DFT results

| crystal | symmetry | case | method | remark | result |
|---|---|---|---|---|---|
| InGaZnO4 | P2/m | Ga-site Nb (Nb_Ga), ordered cation arrangement, most stable geometry at each charge q | r²SCAN | not checked against measurements | relaxation volume in charge state +2 with the Fermi level at the valence band maximum 12.7 Å³; relaxation volume in charge state +2 with the Fermi level at the conduction band minimum 19.1 Å³; sensitivity of the defect formation energy to biaxial tensile strain in the (001) plane, charge state +2, electron chemical potential at the VBM 95 meV/%; ∂E_form/∂ε for [100] uniaxial loading with free lateral relaxation, tensile strain positive, charge +2, Fermi energy at the VBM 16 meV/% |
| diamond cubic Si | Fd-3m | substitutional Zn neighboring substitutional N (Zn_Si–N_Si), lowest-energy structure taken separately for each charge | DD-r²SCAN | - | relaxation volume in charge state -1 with the Fermi level at the valence band maximum -19.6 Å³; relaxation volume in charge state -1 with the Fermi level at the conduction band minimum -16.8 Å³; sensitivity of the defect formation energy to biaxial tensile strain in the (001) plane, charge state -1, electron chemical potential at the VBM 153 meV/%; strain derivative of the defect formation energy for uniaxial stress along [110] (tensile strain positive), charge state -1, E_F at the VBM, minimum over defect orientations 49 meV/%; strain coefficient of the formation energy (tension positive) for uniaxial loading along [110] with free lateral relaxation, most positive over orientations, charge -1, Fermi level at E_V 94 meV/% |
| sinoite (Si2N2O) | - | missing N atom (v_N), lowest-energy structure taken separately for each charge | r²SCAN | not checked against measurements | relaxation volume in charge state +1 with the Fermi level at the valence band maximum -8.4 Å³; relaxation volume in charge state +1 with the Fermi level at the conduction band minimum 2.2 Å³; sensitivity of the defect formation energy to biaxial tensile strain in the (001) plane, charge state +1, electron chemical potential at the VBM 112 meV/%; ∂E_form/∂ε for [100] uniaxial loading with free lateral relaxation, tensile strain positive, charge +1, Fermi energy at the VBM 42 meV/% |
| cubic Y2O3 | Ia-3 | O-site N neighboring O-site F (N_O–F_O), lowest-energy structure taken separately for each charge | DD-r²SCAN | not checked against measurements | relaxation volume in charge state +1 with the Fermi level at the valence band maximum 4.0 Å³; relaxation volume in charge state +1 with the Fermi level at the conduction band minimum 8.6 Å³ |